At the r2SCAN+rVV10 level, monoclinic Sr₂CN₂Cl₂ (space group C2/m) shows a net magnetic moment μ of 0.0 μ_B/atom. According to DFT (r2SCAN), Ba12Ru3VO28 (space group P1) (remark: the magnetic order is undecided) has a net magnetic moment μ of 0.1 μ_B/atom. At the DFT (r2SCAN) level, rhombohedral Mg₇Sr₂ (space group R3̄m) shows a net magnetic moment μ of 0.0 μ_B/atom. According to r2SCAN+U, orthorhombic VIn₂O₅ (space group Pna2₁) (remark: the magnetic order is undecided) has a net magnetic moment μ of 0.1 μ_B/atom. At the DFT (r2SCAN) level, hexagonal SnZnCa (space group P6₃mc) shows a net magnetic moment μ of 0.0 μ_B/atom. At the r2SCANh level, triclinic Cd₇PdSi₈As₄P₁₂ (space group P1) shows a net magnetic moment μ of 0.0 μ_B/atom. According to DFT (r2SCAN), La5Si3O13 (space group P63/m) has a net magnetic moment μ of 0.0 μ_B/atom. At the DFT (r2SCAN) level, BaOsB (space group P4/nmm) shows a net magnetic moment μ of 0.0 μ_B/atom. According to DFT (r2SCAN), orthorhombic Ti₅B₆ (space group Cmmm) has a net magnetic moment μ of 0.0 μ_B/atom. According to r2SCAN+rVV10, cubic BiZr (space group Fm3̄m) has a net magnetic moment μ of 0.0 μ_B/atom. According to DFT (r2SCAN), trigonal Ti₂NaCl₆ (space group P3̄1m) (remark: the magnetic order is undecided) has a net magnetic moment μ of 0.3 μ_B/atom. According to DFT (r2SCAN), rhombohedral SnIn₂MgO₆ (space group R3) has a net magnetic moment μ of 0.0 μ_B/atom.